Calculated properties

crystal  space group  system  functional  remark  ¹⁷O A-tensor eigenvalue of smallest magnitude [MHz]  intermediate-magnitude principal value of the ¹⁷O hyperfine tensor [MHz]  oxygen-17 hyperfine interaction tensor eigenvalue farthest from zero [MHz]  core-polarization contribution to the ¹⁷O isotropic hyperfine coupling constant [MHz]
MgO  Fm-3m  vanadium (V, which isn't a vacancy) on Mg's site, charge +1, spin 1, about D4h symmetry, nucleus: O with 1 V at 2.08 Å and 5 Mg at 2.11 to 2.14 Å, 2.08 Å from the atom with the most spin, mean of 2 alike  HSE06  -  -0.80  -0.80  4.36  1.49
ordered Hf0.5Zr0.5O2  Pc  N substituting for O complexed with La substituting for Zr, polar orthorhombic phase, Hf and Zr in alternate (001) planes, charge +1, spin 1/2, on the O site with 2 Hf and 2 Zr at a mean 2.19 Å, about C1 symmetry, nucleus: O with 2 Hf at 2.15 to 2.36 Å and 2 Zr at 2.20 to 2.36 Å, 2.54 Å from the atom with the most spin  HSE06  -  -9.61  -9.66  -31.2  5.72
α-aluminum(III) oxide  R-3c  Zn substituting for Al complexed with Zn substituting for Al, charge 0, spin 1, about Ci symmetry, nucleus: O with 4 Al at 1.87 to 2.01 Å, 2.59 Å from the atom with the most spin, mean of 2 alike  HSE06  HSE06, which gave the structure, may spread the hole too far  1.39  1.43  -17.6  5.20